Computed values

We ran ωB97X-D3(BJ) on the gas-phase oxidative addition CuCp + CH3CH2I → Cu(C2H5)CpI and found that its q(Cu) (Hirshfeld, reactant 1) is 0.42 e, its bond distance d(C–I) (reactant 2, reacting bond) is 2.13 Å, its Mayer bond order of the reacting C-I bond in the second reactant is 1.03 and its partial atomic charge (Hirshfeld) on the reacting carbon of the second reactant is -0.08 e.
We ran ωB97X-D3(BJ) on the gas-phase oxidative addition CuI + H2O → CuH(OH)I and found that its q(Cu) (Hirshfeld, reactant 1) is 0.36 e, its bond distance d(O–H) (reactant 2, reacting bond) is 0.96 Å, its Mayer bond order of the reacting O-H bond in the second reactant is 1.00 and its Hirshfeld charge at the O center of the second reactant is -0.33 e.